First-principles data

formula, space group, system, theory, remark, result
bare RuO2(110), -, "ordered monolayer of the amine C8H19N (R-NH2 → RNH2*, R = octyl), 2.55 molecules per nm², 1 per cell", optB88-vdW on rev-vdW-DF2 geometries, not checked against measurements; r2SCAN+rVV10's magnetism here may be an artefact; noisy by about 0.05 eV, work function of the uncoated surface 5.75 eV
3C-silicon carbide, F4̄3m, "Au_Si, 3C polytype, charge +1, spin 1, about C1 symmetry, nucleus: C with 3 Si at 1.86 to 1.89 Å and 1 Au at 2.11 Å, 3.46 Å from the atom with the most spin", DD-PBE0 on HSE06 geometries, the ground state is unsure, isotropic ¹³C hyperfine coupling a 13.1 MHz; axial ¹³C hyperfine coupling b (A∥ = a + 2b) 14.1 MHz; net spin on the atom (in its Voronoi cell) 0.319 electrons
ferroelectric orthorhombic hafnium oxide, -, "Sc_Hf-V_O complex, charge +2, spin 1/2, on the O site with 3 Hf at a mean 2.10 Å, about C1 symmetry, nucleus: O with 3 Hf at 2.03 to 2.26 Å, 2.54 Å from the atom with the most spin", HSE06, "the electron may be partly the host's own; the sign means little, as η is near 1", quadrupole coupling eQVzz/h of ¹⁷O 2.24 MHz; field-gradient asymmetry η 0.90
BAs (F-43m) with a substitutional carbon concentration of 2.3×10²¹ cm⁻³ (6.25% of the arsenic sublattice), -, "neutral dopants on a regular lattice, r2SCAN cell of the dopant-free crystal, SOC off", HSE06 on r²SCAN geometries, this method missed its lab check, optical effective mass (undoped host with as many holes in rigid bands) 0.380 m_e; unscreened plasma energy (undoped host with as many holes in rigid bands) 2.88 eV
interstitial Cl in amorphous Ga-Zn oxide (Ga:Zn = 1:5), -, "at a site where it rests at charge -1 as a chloride ion, with Cl bonded to Zn at 2.35 Å, Zn at 2.47 Å, Fermi level at the conduction band minimum, against ½Cl2", HSE06 (relaxed in HSE06), a learned potential made the glass; not checked against measurements; one site in one model; includes a lasting rearrangement of the glass, formation energy (charge -1) -0.87 eV
amorphous In-Ga-Zn oxide (In:Ga:Zn = 3:1:1), -, "O atom (bonded to 3 In and 1 Zn; 3.51 Å from the defect) at interstitial H (charge -1; as a hydroxyl; nearest metals Ga at 2.4 Å, In at 2.5 Å, In at 2.6 Å, Ga at 2.9 Å and In at 3.1 Å)", r²SCAN, "not checked against measurements; a learned potential made the glass; it may ionize in a larger cell; metals trap two of the electrons, and in HSE06 such forms are almost never as stable as charge +1; includes a lasting rearrangement of the glass; without the cell's charged background, about 0.2 eV higher per unit of positive charge; with the core hole its sign may differ", initial-state O 1s binding-energy shift (relative to its element's mean in the defect-free film) -0.09 eV; initial-state O 1s binding-energy shift (relative to the same atom without the defect) 0.06 eV
reaction Co(iPr-amd)2(g) + Si2H6(g) → CoSi2(s) + 4 CH3CCH(g) + 2 CH3CN(g) + 9 H2(g) + N2(g), -, "iPr-amd: N,N'-diisopropylacetamidinate", RPBE//rev-vdW-DF2, "this method missed its lab check, putting depositions too far uphill", electronic reaction energy 8.64 eV; reaction free energy with each gas at 1 bar (200 °C) -2.95 eV; reaction free energy with each gas at 1 bar (300 °C) -4.95 eV; reaction free energy with each gas at 1 bar (400 °C) -6.95 eV
bare InP(110), -, "band of the antisymmetric C-H stretch of CH3 bonded to Si (6 modes per cell) at the reacting site after the step SiMe3(NMe2) → SiMe3* + NMe2*, 1.5 nm² cell", r²SCAN+rVV10, the product may have lower forms, mean length of the stretching bonds 1.095 Å; Cartesian force constant between the bond's two atoms (along the bond) 29.9 eV/Å²
Ge4Se3S, P-1, "interstitial Mo, an ordered alloy, with the pure elements as reservoirs", rev-vdW-DF2 with HSE06 band edges, a lower state may be missing; not checked against measurements, formation energy with Fermi level in mid gap 2.34 eV; most stable charge with Fermi level in mid gap 0.00 e
P63mc phase of AlN incorporating 1.3×10²¹ Bi atoms per cm³ in place of 2.78% of its N atoms, -, "neutral dopants on a regular lattice, r2SCAN cell of the dopant-free crystal, SOC off", r²SCAN, not checked against measurements, calculated mean energy of the impurity band in the gap (above the valence band edge) 1.93 eV; calculated bottom of the impurity band in the gap (above the valence band edge) 1.68 eV; calculated top of the impurity band in the gap (above the valence band edge) 2.33 eV; filling of the impurity band in the gap 100 %; share on Bi of the impurity band in the gap 44 %; share on Bi's neighbors of the impurity band in the gap 14 %
PZT 50/50, R3m, Ru_Ti, DD-RSH-CAM, less sure for a partly filled d or f shell; a charge may not be stable, transition level above valence band (+3/+2) 0.17 eV; transition level above valence band (+2/+1) 0.26 eV
one Sb atom filling a monovacancy 0.7 Å beneath the Mo(111) surface, -, Sb moves off-site on relaxation, rev-vdW-DF2, this method missed its lab check on pure metals, "substitution energy (Sb taken from gaseous SbH3 minus 3/2 H2, Mo returned to solid Mo) -2.18 eV; segregation energy (from the like site 5.2 Å deep, negative if this site is favored) -1.88 eV"
Co(acac)3 adsorbed on Co/Si-terminated CoSi(100) precovered with 10.2 H per nm², -, "1.56 nm² cell, acac: acetylacetonate", rev-vdW-DF2, -, longest C-C bond length within the adsorbate 1.51 Å; longest Co-O bond length within the adsorbate 1.89 Å; C-O bond length within the adsorbate 1.28 Å
O_i in amorphous InGaZnO₄, -, "at a site where it rests at charge 0 as a peroxide ion, with O bonded to Ga at 1.94 Å, Ga at 2.32 Å, and O bonded to Ga at 1.89 Å, Zn at 2.27 Å, Zn at 2.36 Å, Fermi level at the conduction band minimum, against ½O2", r²SCAN, "a learned potential made the glass; not checked against measurements, and a related check on crystals missed; one site in one model", formation energy (charge -2) -1.07 eV
vitreous TiSi₂O₆, -, "one Kr atom, at one cell's bottleneck, in a ring of 4 Ti, 4 Si and 8 O atoms, centred 1.81 Å from the nearest atom of the undisturbed glass, closest contact Kr to O 2.78 Å", r²SCAN+rVV10, a learned potential made the glass; bonds of the glass change, length of the hop over the barrier 5.7 Å; largest net move of an atom of the glass in the hop over the barrier 0.8 Å; barrier of that single hop from its shallower side (at coarser settings) 1.11 eV; barrier of that single hop from its deeper side (at coarser settings) 1.84 eV
amorphous In-Ga-Zn-O (In:Ga:Zn = 1:1:2), -, "In atom (bonded to 6 O; 3.08 Å from the defect) at interstitial H (charge -1; as a hydroxyl; nearest metals Zn at 2.5 Å, Zn at 2.5 Å, Zn at 2.7 Å, Ga at 2.8 Å and In at 3.1 Å)", r²SCAN, "not checked against measurements; a learned potential made the glass; it may ionize in a larger cell; metals trap two of the electrons, and in HSE06 such forms are almost never as stable as charge +1; includes a lasting rearrangement of the glass; without the cell's charged background, about 0.2 eV higher per unit of positive charge; with the core hole its sign may differ", initial-state In 1s binding-energy shift (relative to its element's mean in the defect-free film) -0.09 eV; initial-state In 1s binding-energy shift (relative to the same atom without the defect) -0.19 eV